bixbyite indium(III) oxide (space group Ia3̄), indium–oxygen divacancy, In site, CN = 6 (O), d_avg = 2.19 Å, M = 2 μB (q = +3), 1 μB (q = +2) by DD-r2SCAN (remark: the same atoms are lower as another defect; such values missed their lab check) → relaxation energy (charge +3, from the geometry of charge +2) 1.06 eV, Huang Rhys factor (charge +3, from the geometry of charge +2) 33, effective phonon energy (charge +3, along the +3/+2 configuration coordinate) 28 meV, relaxation energy (charge +2, from the geometry of charge +3) 1.16 eV, Huang Rhys factor (charge +2, from the geometry of charge +3) 33, effective phonon energy (charge +2, along the +3/+2 configuration coordinate) 31 meV
rutile tin dioxide (space group P4₂/mnm), Fe on the Sn site, total magnetization (μB): 4 for q = 0, 5 for q = -1 by DFT-r2SCAN (remark: such values missed their lab check) → relaxation energy (charge 0, from the geometry of charge -1) 0.78 eV, Huang Rhys factor (charge 0, from the geometry of charge -1) 15, effective phonon energy (charge 0, along the 0/-1 configuration coordinate) 45 meV, relaxation energy (charge -1, from the geometry of charge 0) 0.95 eV, Huang Rhys factor (charge -1, from the geometry of charge 0) 18, effective phonon energy (charge -1, along the 0/-1 configuration coordinate) 46 meV
germanium (Ge), complex of a Bi substitutional and a C substitutional, total magnetization (μB): 0 for q = +1, 1 for q = 0 by HISS (remark: such values missed their lab check) → relaxation energy (charge +1, from the geometry of charge 0) 0.55 eV, Huang Rhys factor (charge +1, from the geometry of charge 0) 23, effective phonon energy (charge +1, along the +1/0 configuration coordinate) 24 meV, effective phonon energy (charge 0, along the +1/0 configuration coordinate) 14 meV
baddeleyite (zirconium dioxide), Ba on the Zr site, total magnetization (μB): 0 for q = 0, 1 for q = -1 by HISS (remark: a lower electronic state was found; one charge is never the lowest (negative U); such values missed their lab check) → relaxation energy (charge 0, from the geometry of charge -1) 2.88 eV, Huang Rhys factor (charge 0, from the geometry of charge -1) 46, effective phonon energy (charge 0, along the 0/-1 configuration coordinate) 62 meV, effective phonon energy (charge -1, along the 0/-1 configuration coordinate) 38 meV
carbon (C) (space group Fd3̄m), Na substitutional, total magnetization (μB): 3 for q = 0, 2 for q = -1 by DD-r2SCAN (remark: the spin is unsure; such values missed their lab check) → relaxation energy (charge 0, from the geometry of charge -1) 0.11 eV, Huang Rhys factor (charge 0, from the geometry of charge -1) 4.4, effective phonon energy (charge 0, along the 0/-1 configuration coordinate) 24 meV, relaxation energy (charge -1, from the geometry of charge 0) 0.19 eV, Huang Rhys factor (charge -1, from the geometry of charge 0) 5.1, effective phonon energy (charge -1, along the 0/-1 configuration coordinate) 37 meV
cubic yttria, vanadium on the Y site, Y site, CN = 6 (O), d_avg = 2.28 Å, M = 2 μB (q = 0), 3 μB (q = -1) by HISS (remark: such values missed their lab check) → relaxation energy (charge 0, from the geometry of charge -1) 1.43 eV, Huang Rhys factor (charge 0, from the geometry of charge -1) 24, effective phonon energy (charge 0, along the 0/-1 configuration coordinate) 56 meV, relaxation energy (charge -1, from the geometry of charge 0) 1.39 eV, Huang Rhys factor (charge -1, from the geometry of charge 0) 26, effective phonon energy (charge -1, along the 0/-1 configuration coordinate) 49 meV
4H-silicon carbide, complex of a vacancy on the C sublattice and interstitial H, quasi-cubic C site, spin moment 0 μB in charge state +1 and 1 μB in charge state 0 by HISS (remark: such values missed their lab check) → relaxation energy (charge +1, from the geometry of charge 0) 0.50 eV, Huang Rhys factor (charge +1, from the geometry of charge 0) 9.0, effective phonon energy (charge +1, along the +1/0 configuration coordinate) 49 meV, relaxation energy (charge 0, from the geometry of charge +1) 0.48 eV, Huang Rhys factor (charge 0, from the geometry of charge +1) 9.2, effective phonon energy (charge 0, along the +1/0 configuration coordinate) 46 meV
disilicon dinitride oxide (Si₂N₂O) (space group Cmc2₁), Sb on the Si site, total magnetic moment 1 μB for q = -2 and 0 μB for q = -3, metastable configuration at q = -3 by DFT-HSE06 (remark: one charge is never the lowest (negative U); the same atoms are lower as another defect; such values missed their lab check) → relaxation energy (charge -2, from the geometry of charge -3) 1.27 eV, Huang Rhys factor (charge -2, from the geometry of charge -3) 31, effective phonon energy (charge -2, along the -2/-3 configuration coordinate) 35 meV, relaxation energy (charge -3, from the geometry of charge -2) 1.34 eV, Huang Rhys factor (charge -3, from the geometry of charge -2) 35, effective phonon energy (charge -3, along the -2/-3 configuration coordinate) 33 meV
corundum (aluminum oxide), interstitial Fe, total magnetization (μB): 1 for q = -1, 2 for q = -2 by HISS (remark: one charge is never the lowest (negative U); the spin is unsure; a lower electronic state was found; such values missed their lab check) → relaxation energy (charge -1, from the geometry of charge -2) 1.76 eV
InGaZnO4 (space group P2/m), Sn on In's site next to W on In's site, with its cations ordered, on the In site with 6 O neighbours at a mean 2.19 Å and the In site with 6 O neighbours at a mean 2.19 Å, net spin 1 μB at charge +3 and 2 μB at charge +2, in a metastable form at charge +2 by DFT-r2SCAN (remark: the pair isn't bound at some charges; such values missed their lab check) → relaxation energy (charge +3, from the geometry of charge +2) 0.91 eV, Huang Rhys factor (charge +3, from the geometry of charge +2) 19, effective phonon energy (charge +3, along the +3/+2 configuration coordinate) 41 meV, effective phonon energy (charge +2, along the +3/+2 configuration coordinate) 39 meV, emission width at 0 K (hole capture at charge +2) 0.49 eV
monoclinic hafnia, complex of W on the Hf site and a vacancy on the O sublattice, 4-fold Hf-coordinated O site, mean distance 2.20 Å, total magnetic moment 2 μB for q = 0 and 3 μB for q = -1, metastable configuration for q = -1 by HISS (remark: such values missed their lab check) → relaxation energy (charge 0, from the geometry of charge -1) 0.88 eV, Huang Rhys factor (charge 0, from the geometry of charge -1) 26, effective phonon energy (charge 0, along the 0/-1 configuration coordinate) 26 meV, relaxation energy (charge -1, from the geometry of charge 0) 0.82 eV, Huang Rhys factor (charge -1, from the geometry of charge 0) 24, effective phonon energy (charge -1, along the 0/-1 configuration coordinate) 26 meV
cubic boron nitride, N self-interstitial, total magnetization (μB): 2 for q = +1, 1 for q = 0 by DD-r2SCAN (remark: such values missed their lab check) → relaxation energy (charge +1, from the geometry of charge 0) 0.69 eV, Huang Rhys factor (charge +1, from the geometry of charge 0) 6.3, effective phonon energy (charge +1, along the +1/0 configuration coordinate) 100 meV, relaxation energy (charge 0, from the geometry of charge +1) 0.64 eV, Huang Rhys factor (charge 0, from the geometry of charge +1) 5.6, effective phonon energy (charge 0, along the +1/0 configuration coordinate) 105 meV
diamond cubic Si (space group Fd-3m), S on Si's site next to interstitial F, net spin 0 μB at charge +1 and 1 μB at charge 0 by DD-r2SCAN (remark: it has rearranged away from the named sites; such values missed their lab check) → relaxation energy (charge +1, from the geometry of charge 0) 0.02 eV, Huang Rhys factor (charge +1, from the geometry of charge 0) 0.57, effective phonon energy (charge +1, along the +1/0 configuration coordinate) 34 meV, relaxation energy (charge 0, from the geometry of charge +1) 0.02 eV, Huang Rhys factor (charge 0, from the geometry of charge +1) 0.53, effective phonon energy (charge 0, along the +1/0 configuration coordinate) 32 meV
monoclinic gallium(III) oxide, complex of Al on the Ga site and a vacancy on the O sublattice, CN(Ga site) = 6 O at 2.00 Å on average, CN(O site) = 4 Ga at 2.01 Å on average, total moment 0 μ_B in the +2 charge state and 1 μ_B in the +1 charge state, using the metastable structure of the +1 charge state by DD-r2SCAN (remark: one charge is never the lowest (negative U); it has rearranged away from the named sites; the pair isn't bound at some charges; from an extrapolated curve; such values missed their lab check) → relaxation energy (charge +1, from the geometry of charge +2) 0.95 eV, Huang Rhys factor (charge +1, from the geometry of charge +2) 29
zinc oxide (ZnO), Ni on the Zn site, total magnetization (μB): 3 for q = +1, 2 for q = 0 by DFT-HSE06 (remark: such values missed their lab check) → relaxation energy (charge +1, from the geometry of charge 0) 0.88 eV, Huang Rhys factor (charge +1, from the geometry of charge 0) 16, effective phonon energy (charge +1, along the +1/0 configuration coordinate) 51 meV, relaxation energy (charge 0, from the geometry of charge +1) 0.93 eV, Huang Rhys factor (charge 0, from the geometry of charge +1) 18, effective phonon energy (charge 0, along the +1/0 configuration coordinate) 49 meV
rhombohedral perovskite LAO, interstitial H, total magnetization (μB): 1 for q = 0, 0 for q = -1 by HISS (remark: one charge is never the lowest (negative U); such values missed their lab check) → relaxation energy (charge 0, from the geometry of charge -1) 1.48 eV, relaxation energy (charge -1, from the geometry of charge 0) 2.23 eV
gallium arsenide (GaAs), complex of Sn on the Ga site and a vacancy on the Ga sublattice, total magnetization (μB): 2 for q = 0, 1 for q = -1 by DFT-r2SCAN (remark: depends on the cell's size; such values missed their lab check) → relaxation energy (charge 0, from the geometry of charge -1) 0.08 eV, Huang Rhys factor (charge 0, from the geometry of charge -1) 6.1, effective phonon energy (charge 0, along the 0/-1 configuration coordinate) 11 meV, relaxation energy (charge -1, from the geometry of charge 0) 0.09 eV, Huang Rhys factor (charge -1, from the geometry of charge 0) 6.5, effective phonon energy (charge -1, along the 0/-1 configuration coordinate) 13 meV
rutile GeO2 (space group P42/mnm), Ag on Ge's site, net spin 1 μB at charge 0 and 2 μB at charge -1 by DFT-HSE06 (remark: such values missed their lab check) → relaxation energy (charge 0, from the geometry of charge -1) 0.88 eV, Huang Rhys factor (charge 0, from the geometry of charge -1) 12, effective phonon energy (charge 0, along the 0/-1 configuration coordinate) 64 meV, relaxation energy (charge -1, from the geometry of charge 0) 0.97 eV, Huang Rhys factor (charge -1, from the geometry of charge 0) 14, effective phonon energy (charge -1, along the 0/-1 configuration coordinate) 65 meV
beta-Si3N4 (space group P63/m), Hf on Si's site next to a vacancy of N, on the N site with 3 Si neighbours at a mean 1.73 Å, net spin 0 μB at charge -1 and 1 μB at charge -2, in a metastable form at charge -2 by HISS (remark: such values missed their lab check) → relaxation energy (charge -1, from the geometry of charge -2) 0.70 eV, Huang Rhys factor (charge -1, from the geometry of charge -2) 13, effective phonon energy (charge -1, along the -1/-2 configuration coordinate) 43 meV, relaxation energy (charge -2, from the geometry of charge -1) 0.68 eV, Huang Rhys factor (charge -2, from the geometry of charge -1) 12, effective phonon energy (charge -2, along the -1/-2 configuration coordinate) 44 meV
hexagonal lanthana (space group P3̄m1), N on the O site, total magnetic moment 1 μB for q = +6 and 0 μB for q = +5, metastable configuration at q = +5 by HISS (remark: it has rearranged away from the named sites; one charge is never the lowest (negative U); an unsure charge correction; such values missed their lab check) → relaxation energy (charge +6, from the geometry of charge +5) 1.63 eV, Huang Rhys factor (charge +6, from the geometry of charge +5) 46, effective phonon energy (charge +6, along the +6/+5 configuration coordinate) 32 meV, relaxation energy (charge +5, from the geometry of charge +6) 1.84 eV, Huang Rhys factor (charge +5, from the geometry of charge +6) 48, effective phonon energy (charge +5, along the +6/+5 configuration coordinate) 36 meV
aluminum nitride (AlN), Os on the Al site, total magnetization (μB): 0 for q = +1, 1 for q = 0 by HISS (remark: such values missed their lab check) → relaxation energy (charge +1, from the geometry of charge 0) 0.86 eV, Huang Rhys factor (charge +1, from the geometry of charge 0) 14, effective phonon energy (charge +1, along the +1/0 configuration coordinate) 52 meV, relaxation energy (charge 0, from the geometry of charge +1) 0.84 eV, Huang Rhys factor (charge 0, from the geometry of charge +1) 14, effective phonon energy (charge 0, along the +1/0 configuration coordinate) 50 meV
α-quartz SiO2 (space group P3221), C on O's site next to P on Si's site, net spin 1 μB at charge +2 and 2 μB at charge +1, in a metastable form at charge +1 by DD-r2SCAN (remark: one charge is never the lowest (negative U); it has rearranged away from the named sites; the pair isn't bound at some charges; such values missed their lab check) → relaxation energy (charge +2, from the geometry of charge +1) 2.18 eV, relaxation energy (charge +1, from the geometry of charge +2) 3.39 eV
rutile TiO2 (space group P42/mnm), Au on Ti's site, net spin 0 μB at charge -1 and 1 μB at charge -2 by DFT-HSE06 (remark: depends on the cell's size; a lower state was found; such values missed their lab check) → relaxation energy (charge -1, from the geometry of charge -2) 1.11 eV, Huang Rhys factor (charge -1, from the geometry of charge -2) 20, effective phonon energy (charge -1, along the -1/-2 configuration coordinate) 50 meV, relaxation energy (charge -2, from the geometry of charge -1) 1.00 eV, Huang Rhys factor (charge -2, from the geometry of charge -1) 19, effective phonon energy (charge -2, along the -1/-2 configuration coordinate) 44 meV
zinc blende GeSi, Ce on the Ge site by r2SCAN with HSE06 band edges (remark: a charge may not be stable; not converged with the cell's size; not checked against measurements) → relaxation energy (electron capture at charge 0) 0.17 eV, lower bound on the Huang Rhys factor (electron capture at charge 0) 8.2, classical barrier to nonradiative capture (electron capture at charge 0) 0.34 eV, emission width at 300 K (electron capture at charge 0) 0.23 eV
wurtzite GaN (space group P63mc), Fe on Ga's site next to Sn on Ga's site, net spin 5 μB at charge +1 and 4 μB at charge 0, in a metastable form at charge 0 by DFT-r2SCAN (remark: such values missed their lab check) → relaxation energy (charge +1, from the geometry of charge 0) 0.46 eV, Huang Rhys factor (charge +1, from the geometry of charge 0) 7.2, effective phonon energy (charge +1, along the +1/0 configuration coordinate) 57 meV, relaxation energy (charge 0, from the geometry of charge +1) 0.43 eV, Huang Rhys factor (charge 0, from the geometry of charge +1) 6.9, effective phonon energy (charge 0, along the +1/0 configuration coordinate) 53 meV
HZO (HfZrO₄) (space group Pc), complex of C on the O site and interstitial H, on the O sublattice with 2 Hf and 1 Zr neighbours, average bond length 2.11 Å, total magnetization 1 μB for q = 0 and 0 μB for q = -1, in a metastable structure at q = -1 by HISS (remark: one charge is never the lowest (negative U); such values missed their lab check) → relaxation energy (charge 0, from the geometry of charge -1) 1.19 eV, Huang Rhys factor (charge 0, from the geometry of charge -1) 29, effective phonon energy (charge 0, along the 0/-1 configuration coordinate) 35 meV, relaxation energy (charge -1, from the geometry of charge 0) 1.22 eV, Huang Rhys factor (charge -1, from the geometry of charge 0) 31, effective phonon energy (charge -1, along the 0/-1 configuration coordinate) 34 meV
wurtzite BeO (space group P63mc), B on Be's site, net spin 0 μB at charge -1 and 1 μB at charge -2 by HISS (remark: it has rearranged away from the named sites; one charge is never the lowest (negative U); such values missed their lab check) → relaxation energy (charge -1, from the geometry of charge -2) 2.73 eV
Bi3SbTe6 (space group R-3m), interstitial As, an ordered alloy by r2SCAN+rVV10 with HSE06 band edges (remark: a lower state may be missing; unreliable, as a larger cell changes the relaxation energy greatly; this method missed its lab check on levels) → relaxation energy (hole capture at charge -1) 0.06 eV